DFT results

[DFT-r2SCAN] In3Rh2Sc3 (No. 189): electronic density of states near the Fermi level (within about 0.2 eV) = 0.623 states/eV per atom